Simulation summary

Within r²SCAN+SOC, free carriers (electrons) in GeSeTh [I4/mmm, No. 139] (remark: The undoped crystal's own electrons and holes change the coefficient by 10 μV/K or more up to 10²¹ per cm³ at 300 K, up to 10²¹ at 600 K and up to 10²¹ at 900 K, and the second set's often at heavier doping and lower temperature too. Those values, of which some even have their sign reversed, hang on the overlap, and on giving electrons and holes the same relaxation time. r2SCAN can close a real gap) is found to have a thermopower at 300 K for a doping level of 1e+18 cm⁻³ of 46 uV/K, a thermopower at 300 K for a doping level of 1e+19 cm⁻³ of 46 uV/K, a thermopower at 300 K for a doping level of 1e+20 cm⁻³ of 46 uV/K and a thermopower at 300 K for a doping level of 1e+21 cm⁻³ of -59 uV/K. DyLiS2 [R-3m, No. 166] was studied in r2SCAN meta-GGA (remark: 4f levels left out), where its energy above the ground-state hull equals 0.0 meV per atom and its density equals 4.76 g cm⁻³. FeGaO5Sr2 [Cmc2_1, No. 36] was studied in r²SCAN+U and HSE06, where its high-frequency dielectric constant ε_∞ equals 3.85, its ionic contribution to the dielectric constant equals 13.5, its real part of the refractive index equals 1.96, its Δn equals 0.163, its below-bandgap Fresnel reflectance equals 0.105 and its electronic polarizability equals 13.8 Å³ per formula unit. Within r²SCAN+U, Ba3MoO9Ti2 [C2/m, No. 12] (remark: without LO-TO splitting) is found to have an ω_max(Γ) of 733 1/cm. Within r²SCAN+SOC, holes in CaO12Sr3Ti4 [C2, No. 5] is found to have a thermopower at 600 K for a doping level of 1e+18 cm⁻³ of 807 uV/K, a thermopower at 600 K for a doping level of 1e+19 cm⁻³ of 608 uV/K, a thermopower at 600 K for a doping level of 1e+20 cm⁻³ of 410 uV/K and a thermopower at 600 K for a doping level of 1e+21 cm⁻³ of 215 uV/K. LiCrP2O7 [P21] (at 300 K) was studied in r²SCAN+U, where its lattice thermal conductivity along the a axis equals 7.1 W/m-K, its lattice thermal conductivity κ_l in the b direction equals 5.7 W/m-K and its lattice thermal conductivity along the c axis equals 5.7 W/m-K. Mn3O2Sb2Sr2 [I4/mmm, No. 139] (at 300 K) was studied in r2SCAN meta-GGA (remark: metallic, and in good metals electrons carry most of the heat; the lattice part leaves out scattering by electrons, so may be too high), where its a-axis κ_ph within one 100 nm crystallite equals 3.0 W/m-K, its κ_L along b in a single 100 nm grain equals 3.0 W/m-K and its κ_L along c in a single 100 nm grain equals 1.2 W/m-K. CdMg2S4Zn [I-42m, No. 121] was studied in r2SCAN meta-GGA, where its pressure coefficient of the highest-frequency mode equals 10.1 cm-1/GPa, its γ_i of the highest-frequency mode equals 1.87, its lowest mode Grüneisen constant from 50 cm-1 upwards equals -1.1 and its K_0 equals 64 GPa.